At the r²SCAN level, vacancy-assisted copper migration in hexagonal pentatitanium trisilicide (Ti<sub>5</sub>Si<sub>3</sub>) (P6<sub>3</sub>/mcm) (substituting for Ti, as a complex with a vacant Ti site) shows a μ(Cu) at the transition state of 0.0 μ_B, a saddle-point relaxation volume of -2.4 Å3, a shortest Cu-Si interatomic distance at the saddle point of 2.47 Å and a shortest Cu-Ti interatomic distance at the saddle point of 2.56 Å.
According to r²SCAN, a copper atom occupying a titanium lattice site in tetragonal dititanium nitride (Ti<sub>2</sub>N) (P4<sub>2</sub>/mnm) has a magnetic moment on the Cu atom of 0.0 μ_B, a defect relaxation volume of -1.6 Å3 and a nearest Cu–N separation of 2.03 Å.
According to r²SCAN, Cu substituting for Ru at the unstable stacking fault for [001] slip on the (110) plane of cubic ruthenium aluminide (RuAl) (Pm-3m) (remark: this method probably overstates the magnetism) has a μ(Cu) at the nearest site to the fault plane of 0.00 μ_B and a m_Cu away from the fault (bulk-like site) of 0.00 μ_B.
At the r²SCAN level, a copper atom occupying an aluminum lattice site in hexagonal AlCTa<sub>2</sub> (P6<sub>3</sub>/mmc) shows a magnetic moment on the Cu atom of 0.0 μ_B, a defect relaxation volume of -0.9 Å3, a nearest Cu–Ta separation of 2.84 Å and a nearest Cu–Al separation of 2.97 Å.
According to r²SCAN, copper at an interstitial site in hexagonal vanadium aluminum carbide (V<sub>2</sub>AlC) (P6<sub>3</sub>/mmc) has a magnetic moment on the Cu atom of 0.0 μ_B, a defect relaxation volume of 11.4 Å3, a nearest Cu–Al separation of 2.14 Å and a nearest Cu–V separation of 2.69 Å.
At the r²SCAN level, diffusion of interstitial copper in hexagonal zirconium (Zr) (P6<sub>3</sub>/mmc) shows a μ(Cu) at the transition state of 0.0 μ_B, a saddle-point relaxation volume of 13.4 Å3 and a shortest Cu-Zr interatomic distance at the saddle point of 2.44 Å.
At the r²SCAN level, diffusion of interstitial copper in tetragonal molybdenum disilicide (MoSi<sub>2</sub>) (I4/mmm) shows a μ(Cu) at the transition state of 0.0 μ_B, a saddle-point relaxation volume of 20.4 Å3, a shortest Cu-Si interatomic distance at the saddle point of 1.97 Å and a shortest Cu-Mo interatomic distance at the saddle point of 2.23 Å.
At the r²SCAN level, Cu substituting for Zn at the I1 intrinsic stacking fault on (0001) in hexagonal zinc oxide (ZnO) (P6<sub>3</sub>mc) (in the q = -1 charge state) (remark: the charge may not stay on the guest) shows a μ(Cu) at the nearest site to the fault plane of 0.29 μ_B and a m_Cu away from the fault (bulk-like site) of 0.32 μ_B.
According to r²SCAN, diffusion of interstitial copper in tetragonal tungsten disilicide (WSi<sub>2</sub>) (I4/mmm) has a μ(Cu) at the transition state of 0.0 μ_B, a saddle-point relaxation volume of 21.2 Å3, a shortest Cu-Si interatomic distance at the saddle point of 2.05 Å and a shortest Cu-W interatomic distance at the saddle point of 2.37 Å.